Calculated properties

formula, system, method, remark, result
gaseous Co(CO)(NO)(PMe3), name: carbonyl(nitrosyl)(trimethylphosphine)cobalt, G0W0@ωB97X-D3(BJ)//ωB97X-D3(BJ), not checked against measurements; spin-contaminated, "E_B of occupied level 31 (numbered from the HOMO, degenerate levels grouped) 18.4 eV; E_B of occupied level 32 (numbered from the HOMO, degenerate levels grouped) 18.5 eV; E_B of occupied level 33 (numbered from the HOMO, degenerate levels grouped) 18.6 eV; E_B of occupied level 34 (numbered from the HOMO, degenerate levels grouped) 19.6 eV; E_B of occupied level 35 (numbered from the HOMO, degenerate levels grouped) 21.3 eV; E_B of occupied level 36 (numbered from the HOMO, degenerate levels grouped) 23.1 eV"
gaseous IrCp(vtms)(CO), name: carbonyl(cyclopentadienyl)(vinyltrimethylsilane)iridium, G0W0@ωB97X-D3(BJ)//ωB97X-D3(BJ), not checked against measurements, "E_B of occupied level 31 (numbered from the HOMO, degenerate levels grouped) 33.6 eV"
gaseous Ni(dmamp), name: (1-dimethylamino-2-methyl-2-propoxo)nickel, G0W0@ωB97X-D3(BJ)//ωB97X-D3(BJ), not checked against measurements, "E_B of occupied level 31 (numbered from the HOMO, degenerate levels grouped) 20.3 eV; E_B of occupied level 32 (numbered from the HOMO, degenerate levels grouped) 21.8 eV; E_B of occupied level 33 (numbered from the HOMO, degenerate levels grouped) 22.6 eV; E_B of occupied level 34 (numbered from the HOMO, degenerate levels grouped) 23.6 eV; E_B of occupied level 35 (numbered from the HOMO, degenerate levels grouped) 23.8 eV; E_B of occupied level 36 (numbered from the HOMO, degenerate levels grouped) 28.2 eV"
gaseous Cu(hfac)2, name: bis(hexafluoroacetylacetonato)copper, G0W0@ωB97X-D3(BJ)//ωB97X-D3(BJ), not checked against measurements, "E_B of occupied level 31 (numbered from the HOMO, degenerate levels grouped) 17.1 eV; E_B of occupied level 32 (numbered from the HOMO, degenerate levels grouped) 17.1 eV; E_B of occupied level 33 (numbered from the HOMO, degenerate levels grouped) 17.3 eV; E_B of occupied level 34 (numbered from the HOMO, degenerate levels grouped) 17.5 eV; E_B of occupied level 35 (numbered from the HOMO, degenerate levels grouped) 17.9 eV; E_B of occupied level 36 (numbered from the HOMO, degenerate levels grouped) 18.0 eV"